formula & space group & case & theory & remark & result \\
\hline
monoclinic HfO$_2$ & P2$_1$/c, monoclinic & point defect $\mathrm{Ti_{Hf}}$, charge -2, spin 1, about C1 symmetry & DD-PBE0 on HSE06 geometries & - & total spin population on the Hf atoms 0.12 electrons; total spin population on the O atoms 0.28 electrons; total spin population on the Ti atoms 1.60 electrons \\
HfZrO4 & Pc & interstitial O, polar orthorhombic phase, Hf and Zr in alternate (001) planes, charge -1, spin 1/2, about C1 symmetry & PBEsol on HSE06 geometries & this charge is never the stable one & total spin population on the Hf atoms 0.02 electrons; total spin population on the O atoms 0.99 electrons; total spin population on the Zr atoms -0.01 electrons \\